DFT results

r2SCAN+rVV10 on rescaled r2SCAN geometries gives H trapped at a vacancy of Nb in Nb2N [No. 162] (remark: not checked against measurements) a log10 of the vacancy concentration per host atom required to trap 50% of the H at 100 °C of -5.8, a log10 of the vacancy concentration per host atom required to trap 50% of the H at 400 °C of -3.4 and a log10 of the vacancy concentration per host atom required to trap 50% of the H at 800 °C of -2.2.
RPBE on rescaled r2SCAN geometries gives H trapped at a vacancy of Al in AlRh [No. 221] (remark: not checked against measurements) a log10 of the vacancy concentration per host atom required to trap 50% of the H at 100 °C of -12.5, a log10 of the vacancy concentration per host atom required to trap 50% of the H at 400 °C of -7.3 and a log10 of the vacancy concentration per host atom required to trap 50% of the H at 800 °C of -4.9.
PBEsol on rescaled r2SCAN geometries gives H trapped at a vacancy in Ir [No. 225] (remark: not checked against measurements) a log10 of the vacancy concentration per host atom required to trap 50% of the H at 100 °C of -12.3, a log10 of the vacancy concentration per host atom required to trap 50% of the H at 400 °C of -6.9 and a log10 of the vacancy concentration per host atom required to trap 50% of the H at 800 °C of -4.4.
RPBE on rescaled r2SCAN geometries predicts that H trapped at a vacancy of O in IrO2 [No. 136] (remark: not checked against measurements) has a log10 of the vacancy concentration per host atom required to trap 50% of the H at 100 °C of -11.6, a log10 of the vacancy concentration per host atom required to trap 50% of the H at 400 °C of -6.5 and a log10 of the vacancy concentration per host atom required to trap 50% of the H at 800 °C of -4.2.
RPBE on rescaled r2SCAN geometries gives H trapped at a vacancy of Ta in TaN [No. 187] (remark: not checked against measurements) a log10 of the vacancy concentration per host atom required to trap 50% of the H at 100 °C of -18.0, a log10 of the vacancy concentration per host atom required to trap 50% of the H at 400 °C of -10.3 and a log10 of the vacancy concentration per host atom required to trap 50% of the H at 800 °C of -6.8.
r2SCAN+rVV10 on rescaled r2SCAN geometries predicts that H trapped at a vacancy of Si in TiSi [No. 62] (remark: not checked against measurements) has a log10 of the vacancy concentration per host atom required to trap 50% of the H at 100 °C of -16.1, a log10 of the vacancy concentration per host atom required to trap 50% of the H at 400 °C of -9.1 and a log10 of the vacancy concentration per host atom required to trap 50% of the H at 800 °C of -5.8.
r2SCAN meta-GGA gives H trapped at a vacancy of C in TiC [Fm-3m] (remark: not checked against measurements) a log10 of the vacancy concentration per host atom required to trap 50% of the H at 100 °C of -27.7, a log10 of the vacancy concentration per host atom required to trap 50% of the H at 400 °C of -15.3 and a log10 of the vacancy concentration per host atom required to trap 50% of the H at 800 °C of -9.6.
PBEsol on rescaled r2SCAN geometries predicts that H trapped at a vacancy in Os [No. 194] (remark: not checked against measurements) has a log10 of the vacancy concentration per host atom required to trap 50% of the H at 100 °C of -12.8, a log10 of the vacancy concentration per host atom required to trap 50% of the H at 400 °C of -7.2 and a log10 of the vacancy concentration per host atom required to trap 50% of the H at 800 °C of -4.6.
PBEsol on rescaled r2SCAN geometries gives H trapped at a vacancy of N in MoN [No. 62] (remark: not checked against measurements) a log10 of the vacancy concentration per host atom required to trap 50% of the H at 100 °C of -35.5, a log10 of the vacancy concentration per host atom required to trap 50% of the H at 400 °C of -19.9 and a log10 of the vacancy concentration per host atom required to trap 50% of the H at 800 °C of -12.7.
PBEsol on rescaled r2SCAN geometries predicts that H trapped at a vacancy of Al in Mo3Al [Pm-3n] (remark: not checked against measurements) has a log10 of the vacancy concentration per host atom required to trap 50% of the H at 100 °C of -14.0, a log10 of the vacancy concentration per host atom required to trap 50% of the H at 400 °C of -8.0 and a log10 of the vacancy concentration per host atom required to trap 50% of the H at 800 °C of -5.2.
PBEsol on rescaled r2SCAN geometries predicts that H trapped at a vacancy of Ni in Ni2Si [Pnma] (the lowest of the inequivalent Ni sites) (remark: not checked against measurements; includes the vacancy's move to another kind of site) has a log10 of the vacancy concentration per host atom required to trap 50% of the H at 100 °C of -4.5, a log10 of the vacancy concentration per host atom required to trap 50% of the H at 400 °C of -2.8 and a log10 of the vacancy concentration per host atom required to trap 50% of the H at 800 °C of -1.9.
PBEsol on rescaled r2SCAN geometries predicts that H trapped at a vacancy of Hf in HfC [No. 225] (remark: not checked against measurements; the lone vacancy reconstructs, with host C displaced off the lattice sites) has a log10 of the vacancy concentration per host atom required to trap 50% of the H at 100 °C of -27.5, a log10 of the vacancy concentration per host atom required to trap 50% of the H at 400 °C of -15.2 and a log10 of the vacancy concentration per host atom required to trap 50% of the H at 800 °C of -9.5.
PBEsol on rescaled r2SCAN geometries predicts that H trapped at a vacancy of Ru in AlRu [No. 221] (remark: not checked against measurements) has a log10 of the vacancy concentration per host atom required to trap 50% of the H at 100 °C of -8.2, a log10 of the vacancy concentration per host atom required to trap 50% of the H at 400 °C of -4.7 and a log10 of the vacancy concentration per host atom required to trap 50% of the H at 800 °C of -3.1.
PBEsol on rescaled r2SCAN geometries predicts that H trapped at a vacancy of Si in ZrSi2 [No. 63] (lowest-energy Si site) (remark: not checked against measurements) has a log10 of the vacancy concentration per host atom required to trap 50% of the H at 100 °C of -14.8, a log10 of the vacancy concentration per host atom required to trap 50% of the H at 400 °C of -8.4 and a log10 of the vacancy concentration per host atom required to trap 50% of the H at 800 °C of -5.4.
PBEsol on rescaled r2SCAN geometries gives H trapped at a vacancy of Al in Al2Pt [No. 225] (remark: not checked against measurements) a log10 of the vacancy concentration per host atom required to trap 50% of the H at 100 °C of -8.1, a log10 of the vacancy concentration per host atom required to trap 50% of the H at 400 °C of -4.7 and a log10 of the vacancy concentration per host atom required to trap 50% of the H at 800 °C of -3.1.
RPBE on rescaled r2SCAN geometries predicts that H trapped at a vacancy of Zr in ZrC [No. 225] (remark: not checked against measurements; the lone vacancy reconstructs, with host C displaced off the lattice sites) has a log10 of the vacancy concentration per host atom required to trap 50% of the H at 100 °C of -23.8, a log10 of the vacancy concentration per host atom required to trap 50% of the H at 400 °C of -13.2 and a log10 of the vacancy concentration per host atom required to trap 50% of the H at 800 °C of -8.4.
r2SCAN+rVV10 on rescaled r2SCAN geometries gives H trapped at a vacancy of Nb in Al3Nb [No. 139] (remark: not checked against measurements) a log10 of the vacancy concentration per host atom required to trap 50% of the H at 100 °C of -4.1, a log10 of the vacancy concentration per host atom required to trap 50% of the H at 400 °C of -2.6 and a log10 of the vacancy concentration per host atom required to trap 50% of the H at 800 °C of -1.9.
RPBE on rescaled r2SCAN geometries predicts that H trapped at a vacancy of Al in Ti2AlC [P63/mmc] (remark: not checked against measurements) has a log10 of the vacancy concentration per host atom required to trap 50% of the H at 100 °C of -9.9, a log10 of the vacancy concentration per host atom required to trap 50% of the H at 400 °C of -5.6 and a log10 of the vacancy concentration per host atom required to trap 50% of the H at 800 °C of -3.6.
RPBE on rescaled r2SCAN geometries gives H trapped at a vacancy of O in RuO2 [No. 136] (remark: not checked against measurements; run without spin, though r2SCAN would give the crystal moments) a log10 of the vacancy concentration per host atom required to trap 50% of the H at 100 °C of -14.3, a log10 of the vacancy concentration per host atom required to trap 50% of the H at 400 °C of -7.9 and a log10 of the vacancy concentration per host atom required to trap 50% of the H at 800 °C of -5.0.
r2SCAN meta-GGA predicts that H trapped at a vacancy of Rh in RhSi [No. 62] (remark: not checked against measurements) has a log10 of the vacancy concentration per host atom required to trap 50% of the H at 100 °C of -7.0, a log10 of the vacancy concentration per host atom required to trap 50% of the H at 400 °C of -3.9 and a log10 of the vacancy concentration per host atom required to trap 50% of the H at 800 °C of -2.4.
RPBE on rescaled r2SCAN geometries gives H trapped at a vacancy of Al in AlNi [No. 221] (remark: not checked against measurements; the lone vacancy reconstructs, with one Ni atom moved from its own site to a site of Al) a log10 of the vacancy concentration per host atom required to trap 50% of the H at 100 °C of -8.5, a log10 of the vacancy concentration per host atom required to trap 50% of the H at 400 °C of -4.7 and a log10 of the vacancy concentration per host atom required to trap 50% of the H at 800 °C of -3.0.
r2SCAN meta-GGA predicts that H trapped at a vacancy of C in MoC [No. 187] (remark: not checked against measurements) has a log10 of the vacancy concentration per host atom required to trap 50% of the H at 100 °C of -10.1, a log10 of the vacancy concentration per host atom required to trap 50% of the H at 400 °C of -5.8 and a log10 of the vacancy concentration per host atom required to trap 50% of the H at 800 °C of -3.9.
RPBE on rescaled r2SCAN geometries predicts that H trapped at a vacancy in Mo [No. 229] (remark: not checked against measurements) has a log10 of the vacancy concentration per host atom required to trap 50% of the H at 100 °C of -15.0, a log10 of the vacancy concentration per host atom required to trap 50% of the H at 400 °C of -8.7 and a log10 of the vacancy concentration per host atom required to trap 50% of the H at 800 °C of -5.9.
r2SCAN meta-GGA predicts that H trapped at a vacancy of Si in TiSi2 [No. 70] (remark: not checked against measurements) has a log10 of the vacancy concentration per host atom required to trap 50% of the H at 100 °C of -10.9, a log10 of the vacancy concentration per host atom required to trap 50% of the H at 400 °C of -6.1 and a log10 of the vacancy concentration per host atom required to trap 50% of the H at 800 °C of -3.9.